(100) surface of β-ZrF4, reaction Zr(CH3)* + F* + CH4(g) → Zr(CH3)2* + HF(g) at a top Zr atom (originally bonded to 6 F), lateral cell area of 1.54 nm² by ωB97M-V//r²SCAN+rVV10 (remark: not checked against measurements) -> reaction energy of the ligand's uptake 2.53 eV